First-principles data

r2SCAN+D3(BJ) gives C3H3BrN2O3 (P21/m) a calculated smallest valence-to-conduction band gap at the same k-point of 3.321 eV.
HSE06 predicts that orthorhombic plumbous chloride ([010]–[100] shear strain: +1.5%) has a calculated smallest valence-to-conduction band gap at the same k-point of 5.046 eV and a harmonic mean of the directional hole effective masses of 1.678 m_e. In the lab, unstrained PbCl2 (orthorhombic, Pnma) shows a band gap of 4.86 eV (5 K, from n=1 and n=2 excitons, assumed hydrogenic, exciton series).
HSE12 gives Ba2SrIn3Ge3H3 (R3) (lattice fixed to that of Ba2SrIn3Sn3H3) a calculated smallest valence-to-conduction band gap at the same k-point of 0.522 eV.
GGA-PBEsol gives Bi2GeO5 (Cmc21) (-1.5% biaxial strain in the (001) plane) a calculated smallest valence-to-conduction band gap at the same k-point of 2.462 eV. As measured, Bi2GeO5 (orthorhombic, Cmc21) has an optical gap of 3.35 eV (powder, nanostructure, from absorption edge near 370 nm, nanosheet microflowers, UV-vis diffuse reflectance).